DFT results

Task: estimate the r²SCAN result for BaO [F$\bar{4}$3m, #216].
Answer: a-axis length 5.925 Å, ρ 4.896 g/cm³ and mean nearest-neighbour distance 2.566 Å
Experiment gives BaO (cubic, Fm-3m) a density of 5.992 g/cm³ (single crystal, 298 K).

Task: estimate the GGA-PBEsol result for SrPdAu$_{4}$ [Amm2, #38].
Answer: a-axis length 4.515 Å, b 5.545 Å, c lattice constant 9.646 Å, ρ 13.50 g/cm³, mean nearest-neighbour distance 2.835 Å and mean nearest-neighbour (NN) distance of strontium for a coordination number of 18 3.456 Å

Q: What does GGA-PBEsol give for BaMn2Sb2 [Fmmm]?
A: The a-axis length is 6.300 Å, the c lattice constant is 12.63 Å, the ρ is 6.501 g/cm³, the mean nearest-neighbour distance is 2.845 Å and the mean nearest-neighbour (NN) distance of manganese for a coordination number of 4 is 2.661 Å.

Task: estimate the GGA-PBEsol result for PrInSe$_{2}$ [Amm2, #38].
Answer: a-axis length 4.369 Å, b 4.027 Å, c lattice constant 11.13 Å, ρ 7.018 g/cm³ and mean nearest-neighbour distance 2.818 Å